1. Bi6CoO16S2 (space group C2): r²SCAN+U and HSE06 ε(0) 22.7
2. V3BaO8 (space group P-1): r²SCAN+U and HSE06 ε(0) 24.3